Computed values

1. TaFeAs [No. 62]: PBE net magnetic moment μ 0.0 Bohr magnetons per atom
2. Ra2CdAs2 [No. 36]: r2SCAN+rVV10 net magnetic moment μ 0.0 Bohr magnetons per atom
3. RhSbSe [Pmn21]: r2SCAN+D4 net magnetic moment μ 0.0 Bohr magnetons per atom
4. SiOI2 [No. 36]: r2SCAN+rVV10 net magnetic moment μ 0.0 Bohr magnetons per atom
5. MgAl2S4 [I-42d]: r2SCAN net magnetic moment μ 0.0 Bohr magnetons per atom
6. Sc3Co2Si3 [No. 63]: r2SCAN (remark: the magnetic order is undecided) net magnetic moment μ 0.0 Bohr magnetons per atom
7. Hf2Nb3Co5 [No. 166]: r2SCAN net magnetic moment μ 0.8 Bohr magnetons per atom
8. L12 VNi3 [No. 221]: r2SCAN net magnetic moment μ 0.0 Bohr magnetons per atom
9. Ti2Ta3C4F [No. 164]: r2SCAN+rVV10 net magnetic moment μ 0.0 Bohr magnetons per atom
10. Sr3Be2O5 [No. 14]: r2SCAN net magnetic moment μ 0.0 Bohr magnetons per atom
11. LiCaP [No. 194]: LAK net magnetic moment μ 0.0 Bohr magnetons per atom
12. Na4TlCl5 [No. 63]: r2SCAN+rVV10 net magnetic moment μ 0.0 Bohr magnetons per atom
13. LaAgAs2 [No. 129]: r2SCAN+rVV10 net magnetic moment μ 0.0 Bohr magnetons per atom
14. LaBiIrO6 [No. 143]: r2SCAN net magnetic moment μ 0.0 Bohr magnetons per atom
15. rhombohedral KNbO3 [R3m]: r2SCANh net magnetic moment μ 0.0 Bohr magnetons per atom
16. Cu2Mn4Se5 [No. 8]: r2SCAN net magnetic moment μ 0.0 Bohr magnetons per atom